[DFT (r2SCAN)] Sc2MnCo3 in P6_3/mmc, No. 194: formation energy = -0.26 eV/atom
[DFT (r2SCAN)] Ni5Si2P3 in Pbca: formation energy = -0.45 eV/atom
[DFT (r2SCAN)] BaBeS2 in Ama2, No. 40: formation energy = -1.75 eV/atom
[DFT (r2SCAN)] ZnWO4 in P2_1/c, No. 14: formation energy = -2.04 eV/atom [experiment: ZnWO4 (monoclinic, P2/c): formation enthalpy -1273.8 kJ/mol (298 K)]